Calculated properties

When a complex of one oxygen vacancy and one added hydrogen atom near the boundary between an amorphous Al2O3 film and bixbyite-phase In2O3(001) (located in bixbyite-type In2O3 at a distance of 0.0 Å from interface 1) is calculated with HSE06 (remark: one site in one model; the passivant doesn't stay bonded at the defect; a nearby site is lower; a lower state of another sort isn't counted; this method missed its lab check), the +3/+1 ionization level above the VBM of bixbyite In2O3 is 2.00 eV.